Calculated properties

Crystal & Symmetry & System & Method & Remark & Result \\
\hline
zincblende Si$_{0.5}$Ge$_{0.5}$ & F$\bar{4}$3m, No. 216 & interstitial vanadium atom, alloy with ordered site occupancies, energetically preferred defect structure taken separately for each charge & DFT-HSE06 & the spin is unsure; a charge isn't stable at this strain; not checked against measurements & (+1/0) transition level above the valence band maximum under -2% biaxial (001) in-plane strain, for the lowest-energy orientation 0.870 eV; (+1/0) transition level above the valence band maximum under +2% biaxial (001) in-plane strain, for the lowest-energy orientation 0.962 eV; defect level E(+1/0) − E$_v$ in the most stable orientation, uniaxially stressed along [110] to +1% strain 1.025 eV \\
gas-phase ion-pair formation e⁻ + AlMe2(AsH3) → AlMe2⁻ + AsH3⁺ + e⁻ & - & - & ωB97M-V//ωB97X-D3(BJ) & not checked against measurements & thermodynamic threshold energy at 0 K 9.02 eV \\
the reaction Pt(CH3)3* → Pt(CH3)2* + CH3* on Pt(111) & - & - & optB88-vdW//rev-vdW-DF2 & this method puts whole depositions too far uphill & reaction energy with each species adsorbed separately -0.16 eV \\
NiSi2 & - & A step (close-packed, with a square microfacet) on the (111) surface, fluorite structure, unreconstructed, terrace ending in a whole Si-Ni-Si layer, one layer high, from the vicinal (335) surface with terraces 12.1 Å wide, third lowest-energy edge termination in PBEsol at midway chemical potentials, whose least coordinated atom is Ni with 4 neighbours, with 1 fewer Si atom per period than the crystal and its terraces would have & r2SCAN+rVV10 on rescaled PBEsol geometries & rough, as it depends on the slab's thickness; such dipoles came out smaller than the few measured ones & step dipole moment per repeat unit (positive when it reduces the work function) 0.091 D \\
(0001)-oriented β-Si$_3$N$_4$ with 6.0 NH$_2$ and 6.0 NH surface species per nm² & - & band of the antisymmetric deformation of CH3 bonded to Si (4 modes per cell) at the reacting site after the step N-H* + SiMe3(NMe2) → N-SiMe2(NMe2)* + CH4, cell area 1.5 nm² & r2SCAN+rVV10 & such values missed their lab check in r2SCAN+rVV10; the product may have lower forms & lowest harmonic frequency in the band 1438 cm-1; position of the band's highest-lying mode in the harmonic approximation 1461 cm-1 \\
InGaZnO$_4$ & P2/m, No. 10 & complex of oxygen-site nitrogen and a vacant oxygen site (N$_{O}$–Va$_{O}$), cation-ordered structure, O site coordinated by 2 Ga + 2 Zn (mean distance 1.99 Å) and O site coordinated by 2 Ga + 2 Zn (mean distance 1.99 Å), total magnetic moment 1 μB for q = +2 and 0 μB for q = +1, metastable configuration at q = +2 & DFT-HSE06 & the pair isn't bound at some charges & (2+/+) thermodynamic transition level above the valence band edge 0.56 eV; (2+/+) thermodynamic transition level below the conduction band edge 2.46 eV \\
gas-phase reaction Ag(hfac)(CNMe) → Ag(hfac) + CNMe & - & CNMe: methyl isocyanide, hfac: hexafluoroacetylacetonato & a collision-limit estimate on ωB97M(2)//PBE0-D3(BJ) & not checked against measurements & log10(k∞,max/s⁻¹) at 200 °C 0.7; log10(k∞,max/s⁻¹) at 300 °C 3.5; log10(k∞,max/s⁻¹) at 400 °C 5.6 \\
dehydrated amorphous SiO$_2$ with strained, exposed Si sites and 1.4 free OH/nm² & - & C atom (bonded to 2 O and C) of intact adsorbed EtCOOH, coverage 0.69 × 10¹⁴ cm⁻² & r2SCAN ΔSCF on r2SCAN+rVV10 geometries & not checked against measurements; one small patch, and a learned potential made the glass; the surface is metastable, as it has a lower form; at best metastable, as a reacted form is lower; less sure, as electrons probably drifted into a level that the hole pulls down & core-level C 1s binding-energy shift (relative to C bonded to 2 O and C in gaseous EtCOOH) 0.87 eV; final-state (screening) part of the C 1s shift (relative to C bonded to 2 O and C in gaseous EtCOOH) -1.32 eV \\
BaAg2 & P6/mmm & r2SCAN structure & DFT-r2SCAN & - & (ρ₀λ)_a, constant mean free path 19.7 ×10⁻¹⁶ Ω m²; resistivity–mean free path product for transport along c, constant-λ approximation 33.0 ×10⁻¹⁶ Ω m²; resistivity × mean free path (constant MFP, based on direction-averaged conductivity) 22.7 ×10⁻¹⁶ Ω m² \\
CuAl & C2/m & (001) surface, outer planes as cut: Al/Al/Cu2/AlCu at depths of 0.0/0.2/1.5/2.8 Å, axes: 12.1 × 4.1 × 6.9 Å & r2SCAN+rVV10//rev-vdW-DF2 & not checked against measurements & E$_{surf}$ (at mid-range chemical potentials) 1.9 J m⁻² \\
zinc-blende AlAs & F-43m & C on As's site next to interstitial H, in its lowest form at each charge & DFT-HSE06 & not checked against measurements & (0/2-) thermodynamic transition level above the valence band edge 1.65 eV; pressure coefficient of the energy separation from the VBM up to the (0/-2) level -37 meV/GPa; ∂(E$_{CBM}$ − ε(0/-2))/∂P 16 meV/GPa \\
initially clean m-HfO$_2$($\bar{1}$11) with an adsorbed HF density of 3.1 × 10¹⁴ cm⁻² & - & 1.31 nm² surface cell & r2SCAN+rVV10 & a rebuilt layer, which a real surface needn't reach & shift of the vacuum level from the unmodified surface, relative to the potential deep in the slab 0.37 eV \\
AlN(0001) with 75% NH$_2$ and 25% NH$_3$ on the top-layer Al sites & - & B atom (bonded to 3 F, and to N of the surface) of intact adsorbed BF3, coverage 1.00 × 10¹⁴ cm⁻² & r2SCAN ΔSCF on r2SCAN+rVV10 geometries & its lab check passed, but had no case like this; the slab has an unscreened polarization field; the slab's own field lowers the top's lines by roughly 0.55 eV against the substrate's & B 1s XPS peak position on a binding-energy scale zeroed at the adsorbate-free surface's vacuum level and calibrated with one measured line 197.61 eV \\
aqueous cleavage of the Zn-O bond of Zn(OH)(H2O)2-OZn(OH)(H2O)2 (a cluster model of an oxide of In, Ga, Zn or Sn, such as IGZO or ITO) by HO2⁻ (keeping its O-O bond) & - & 3 added explicit waters, c(etchant) = 1 mol/L, via initial addition of the new group to the metal & r2SCAN-D4/SMD//B3LYP-D4 & this method missed its lab check; the change with temperature is unreliable; the metal has fewer neighbors than in many solids, so may react far more easily than its film; the metal may hold too few waters; ωB97M-V's barriers on metals are below measured ones; forms with a further bridge, which can be much lower, were left out & log10 k (Eyring, per bond, k in s⁻¹, 80 °C, 1 M etchant) 9.5 \\
a-In–Ga–Zn–O with cation ratio In:Ga:Zn = 1:1:2 & - & In atom (neighbours O at 2.07, 2.16, 2.17, 2.26 and 2.26 Å; nearest metal Ga at 2.91 Å; 3.69 Å from the defect) at an O vacancy holding one H (charge 0; as H on metal; the missing O was bonded to 1 In and 2 Zn; nearest metals Zn at 1.8 Å, Zn at 2.2 Å, Zn at 2.8 Å, In at 3.0 Å and Zn at 3.3 Å) & LAK on r2SCAN geometries & a learned potential made the glass; it may ionize in a larger cell; this form is never the stable one in HSE06 & s contribution to the local spin moment in the PAW sphere 0.033 electrons; p-projected spin density integrated over the atomic PAW sphere 0.027 electrons; d-orbital spin population in the atom's PAW sphere 0.009 electrons \\
perovskite-type SrTiO$_3$ co-doped on the Ti sublattice with 1 Y and 1 Ta per 4 formula units & - & most favorable arrangement found, cell and ions relaxed, space group P1, referred to pseudo-cubic axes a ≤ b ≤ c & DFT (LDA) & not checked against measurements & a 3.967 angstrom; cell parameter along the b axis 3.969 angstrom; unit-cell dimension c 3.984 angstrom; V$_{cell}$/Z 62.73 Å3; average bond angle at the anions bridging octahedra 159.7 deg; maximum lattice angle deviation from 90° 0.3 deg \\
bare Si(100), with buckled dimers (p(2×2)) versus amorphous Si3N4 with 4.3 NH2 and 4.3 NH per nm² & - & initial uptake of SnCl4 with no inhibitor, precursor pressure at the surface 10 Pa & transition-state theory on rev-vdW-DF2//r2SCAN+rVV10 (no better than guessing on published processes) & this method missed its lab check on sticking probabilities; first steps on ideal surfaces, not a film's selectivity; one patch of a glass that a learned potential made; the slab has a lower form; this approach missed its lab check on selectivity; uptake on bare Si may be too high & log10 uptake rate ratio (bare Si to Si$_3$N$_4$) at 250 °C 0.1; log10 uptake rate ratio (bare Si to Si$_3$N$_4$) at 400 °C 0.4; log10 uptake rate ratio (bare Si to Si$_3$N$_4$) at 550 °C 0.9 \\
beta-Ga$_2$O$_3$ & C2/m, No. 12 & gallium-site indium (In$_{Ga}$), lowest-energy configuration for each charge state & DFT-HSE06 & not checked against measurements & relaxation volume ΔV$_{rel}$ of the 0 charge state 8.5 Å3; dE_f/dε for biaxial strain in the (001) plane, tension positive, q = 0 -148 meV/%; dE_f/dε (uniaxial stress ∥ [100], tensile ε > 0, q = 0) -32 meV/% \\
gaseous SnCl3(SMe) & - & - & PBE0-D3(BJ) & - & d$_{min}$(Sn-Cl), central atom to ligand 2.298 angstrom; maximum centre–ligand Sn–Cl bond distance 2.311 angstrom; Sn-L bond length (L bound through S) 2.358 angstrom; IAO partial charge of the central Sn atom 1.20 e; QTAIM charge on the central Sn 1.93 e \\
Ru⁻ + Br dissociation channel of gas-phase RuBr⁻ & - & - & ωB97M-V//ωB97X-D3(BJ) & not checked against measurements; includes a large, rough spin-orbit shift; an atom's spin-orbit lowering may be too small & energy change on dissociation at 0 K 3.72 eV \\
the aqueous oxidation of the Si-Si bond of Si(SiH3)2(OH)-SiH3 (a cluster model of silicon) by HO2⁻ & - & 1 further explicit water, etchant at 1 mol/L, multistep oxidation & DLPNO-CCSD(T)/CBS//B3LYP-D4 plus ωB97M-V/SMD solvation & this method missed its lab check; with so few waters the separated reactants lie too high, so the etchant seems too reactive & Gibbs free energy of the reactant complex relative to the separated reactants at 25 °C -14.1 kJ/mol; ΔG of TS1 for Si-O bond formation at 25 °C with respect to the separate reactants 16.8 kJ/mol; ΔG(INT) vs. separated reactants (adduct, 25 °C) -4.3 kJ/mol; product-complex free energy at 25 °C, referenced to the free reactants -548.8 kJ/mol \\
C2/m β-Ga$_2$O$_3$ with 8.33% Mo-for-Ga substitution (3.2×10²¹ dopants per cm³) & - & periodic supercell, dopant charge state q = 0, site next to 6 O, undoped r2SCAN cell parameters, SOC not included & HSE06 on r2SCAN geometries & not checked against measurements & relative conduction band velocity at E$_F$ assuming one electron per dopant (doped over undoped, with the dopant-array band-folding correction) 0.91; retained spectral weight (unfolded conduction band, at the level for 1 electron/dopant) 88 %; Mo-derived fraction of the conduction band (CB) at the nominal Fermi level for one electron per impurity 5.9 %; replaced-atom character of the undoped conduction band at the energy corresponding to a filling of one electron per dopant 4.1 % \\
the reaction Ru(CH2CHCHCH2)(PhEt)* + O* → Ru(CH2CHCCH2)(PhEt)* + OH* on Ru(10-15) & - & PhEt: ethylbenzene & harmonic transition-state theory on rev-vdW-DF2 & this method missed its lab check on barriers & 200 °C forward rate constant per site at unit coverages, log10(k/s⁻¹) -8.7; 300 °C forward rate constant per site at unit coverages, log10(k/s⁻¹) -5.1; 400 °C forward rate constant per site at unit coverages, log10(k/s⁻¹) -2.5; log10 of the reverse rate constant in s⁻¹ at 300 °C, per site at unit coverages -13.5 \\
gaseous Te(OMe) & - & name: methoxotellurium & ωB97X-D3(BJ) & - & vibrational zero-point energy 1.129 eV; smallest harmonic wavenumber 93 cm-1; highest harmonic vibrational frequency 3139 cm-1 \\